Simulation summary

| crystal | space group | case | functional | remark | result |
|---|---|---|---|---|---|
| rodolicoite (FeO4P) | - | - | r²SCAN with spin–orbit coupling | - | MAE/V -0.071 MJ/m³; magnetocrystalline energy -0.037 meV per magnetic atom |
| MnN8Na4Np3 | P-1, No. 2 | - | r²SCAN | - | formation energy relative to the convex hull 40 meV atom⁻¹ |
| CaIrLaSr2 | P4/mmm, No. 123 | 193Ir Mössbauer resonance | r²SCAN | - | quadrupolar splitting for Ir 3.17 mm/s; electric field gradient (EFG) V_zz at iridium nuclei 20.6 ×10²¹ V/m²; asymmetry parameter of the electric field gradient at Ir 0.00 |
| Hf2Rh5Au | Pbam | - | r²SCAN | - | electric field gradient (EFG) V_zz at gold nuclei -7.94 ×10²¹ V/m²; asymmetry parameter of the electric field gradient at Au 0.03; Au quadrupolar coupling magnitude 105 MHz; highest-frequency Au NQR line 52.5 MHz |
| RuSbAs | Pmn21 | - | HSE06 with spin–orbit coupling | - | undoped electrical conductivity over relaxation time along the a axis at 300 K 2e-06 ×10¹⁸ per Ω m s; undoped electrical conductivity over relaxation time along the a axis at 600 K 0.0080 ×10¹⁸ per Ω m s; undoped electrical conductivity over relaxation time along the a axis at 900 K 0.18 ×10¹⁸ per Ω m s; σ_bb/τ at zero doping and T = 300 K 2.2e-06 ×10¹⁸ per Ω m s; σ_bb/τ at zero doping and T = 600 K 0.0081 ×10¹⁸ per Ω m s; σ_bb/τ at zero doping and T = 900 K 0.17 ×10¹⁸ per Ω m s |
| cubic LaSn3 (110)/tetragonal Pb2ZrTiO6 (100) [perovskite (110)] junction | - | - | r²SCAN+rVV10 | - | interface dipole (ID) 0.57 eV |
| cubic Si (111)/hexagonal InGaO3 (0001) junction | - | - | r²SCAN+rVV10 | - | ideal work of separation (W_sep) 2.06 J/m²; interface dipole (ID) 0.10 eV |
| Cd2O3Zn | Imm2, No. 44 | oxygen-site vacancy, site 2b at 0 0.5 0.72, in the growth that favours it most | r²SCAN with HSE06 band edges | further charges may be stable | defect formation energy with E_F halfway between the VBM and CBM -0.81 eV |